Calculated properties

| Crystal | Space group | Functional | Remark | net spin moment [μ_B/atom] |
|---|---|---|---|---|
| MnSTe4Zn4 | I-4, no. 82 | r²SCAN+rVV10 | - | 0.00 |
| Ge2Pd13 | C2/m, no. 12 | r2SCAN | - | 0.00 |
| RbAlS3 | Cc | HSE06 | - | 0.00 |
| Ag11Al12CuS12Se12 | P1, no. 1 | HSEsol | - | 0.00 |
| CaV4O8 | Cm | r²SCAN+U | - | 0.00 |
| AsGeTe3 | P21/m, no. 11 | r²SCAN+rVV10 | - | 0.00 |
| calcium indium sulfide (CaIn2S4) | Pnma, no. 62 | r²SCAN+rVV10 | - | 0.00 |
| MgNd2Se4 | Fd-3m, no. 227 | r²SCAN+rVV10 | 4f moments left out | 0.00 |
| Nb3N | Pnma | LDA | - | 0.00 |
| C18F16 | P-1 | r²SCAN+rVV10 | - | 0.00 |
| Sr3Bi2O | Pbam | r2SCAN | - | 0.00 |
| tin dioxide (SnO2) | Pbcn, no. 60 | HSE06 | - | 0.00 |
| Ba3ZrNb2O9 | P-3m1 | HSE06 | the magnetic order is undecided | 0.00 |
| AsGa8Mg4N15Sn4 | Cm, no. 8 | r²SCANh | - | 0.00 |
| SbTe2F6 | P-1 | r²SCAN+rVV10 | - | 0.00 |
| AuFePd2 | P4/mmm, no. 123 | r2SCAN | - | 0.00 |